{"compound": "gaseous Ti(NMe2)(OiPr)3", "method": "PBE0-D3(BJ)", "d(Ti-N), centre to ligand [Å]": 1.888, "d(Ti-O), centre to ligand [Å]": 1.796, "IAO charge on the central Ti [e]": 1.44, "atoms-in-molecules (AIM) charge of the central Ti atom [e]": 2.26}
{"compound": "gaseous Ti(NMe2)2(OH)⁻", "system": "singlet, anion of: bis(dimethylamido)(hydroxo)titanium", "method": "ωB97X-D3(BJ)", "remark": "a ground state's spin is unsure", "central atom–ligand distance d(Ti–N) [Å]": 1.981, "Ti-O internuclear distance [Å]": 1.908, "N-Ti-N bond angle [°]": 116, "smallest N–Ti–O bond angle [°]": 120, "largest angle subtended at Ti by N and O [°]": 123}